We ran r²SCAN on an In atom (bonded to 5 O; to 6 O without the defect; 3.77 Å from the defect) at interstitial H (charge +1; as a hydroxyl; nearest metals Zn at 2.4 Å, In at 2.5 Å, Ga at 2.6 Å, Ga at 2.9 Å and In at 2.9 Å) in amorphous In-Ga-Zn oxide (In:Ga:Zn = 3:1:2) (remark: such values missed their lab check, which had only other elements; a learned potential made the glass; includes a lasting rearrangement of the glass) and found that its C_Q(¹¹⁵In) is -219 MHz and its quadrupolar asymmetry parameter η_Q is 0.58.

We ran r²SCAN on an In atom (with a share of the trapped electrons; neighbours O at 2.14, 2.14, 2.20 and 2.31 Å; nearest metal Ga at 2.78 Å; 1.9 Å from the defect) at an O vacancy (charge 0; the missing O was bonded to 1 In, 1 Ga and 1 Zn; nearest metals Ga at 1.5 Å, In at 1.9 Å, Zn at 2.2 Å, Ga at 3.3 Å and Ga at 3.4 Å) in amorphous InGaZnO4 of low density (4.75 g/cm³) (remark: such values missed their lab check, which had only other elements; a learned potential made the glass; the sign means little, as η is near 1) and found that its C_Q(¹¹⁵In) is 214 MHz and its quadrupolar asymmetry parameter η_Q is 0.84.